Calculated properties

HSE06+D3 run on GaAlSe2 (P-6m2), -3% biaxial strain in the (0001) plane finished: strong-absorption onset (α = 10 μm⁻¹) = 3.575 eV, spectral reflectance at 589 nm = 20.65 %, refractive index at 589 nm = 2.666, k at 589 nm = 0.000, refractive index at 193 nm = 2.569, k at 193 nm = 2.178
HSEsol run on GaB3N2As2 (Pmm2, No. 25) finished: computed smallest valence-to-conduction band gap at the same k-point = 0.447 eV
DFT (r2SCAN) run on Zn4S2SeTe (P3m1, No. 156), +2% axial strain in the [0001] direction finished: cell volume per atom = 22.8 Å3/atom
DFT (PBEsol) run on copper aluminum telluride (CuAlTe2) (P4_2/m, No. 84) finished: C13 = 1.73 GPa, C33 = 28.19 GPa, C44 = 1.05 GPa, Poisson's ratio (Hill) = 0.323
hybrid DFT (HSE06) run on SnZnPb2S4 (R-3m, No. 166), at the lattice parameters of Pb2CdSnS4 finished: mean nearest-neighbour distance = 2.860 angstrom, mean distance d_avg of the 6 nearest atoms from the Zn site = 2.711 angstrom
PET-OMat-S (machine-learned potential) run on Ga2Cu2Ca2Ba (R-3m, No. 166) finished: K_0 = 33 GPa
DFT (PBEsol) run on ZrPb2O6 (P-3m1, No. 164) finished: C33 = 142.5 GPa, C44 = 107.7 GPa, Poisson's ratio (Hill) = 0.327, aggregate compressional wave velocity V_P = 5.074 km s⁻¹, v_t (polycrystal) = 2.571 km s⁻¹, Debye temperature from elastic constants = 374.1 K
DFT (r2SCAN) run on K2Ge2F4ICl (Pm, No. 6) finished: cell volume per atom = 25.6 Å3/atom